DFT results

According to r²SCAN, Cd1 Mg1 O4 V1 (Cm, #8) has a formation energy per atom of -2.21 eV per atom. At the PET-OMAD-S (machine-learned potential) level, Al1 As1 In5 N5 (P3m1, #156) shows a formation energy per atom of -0.11 eV per atom.